Calculated properties

Calculations on ordered SiTe₀.₅S₁.₅ in Cm, #8 with rVV10 (remark: doubtful: the cell and its end members may not have kept one structure) yield an enthalpy of mixing ΔH_mix from the Ibam end members SiS₂ and SiTe₂ of 26.80 meV/atom.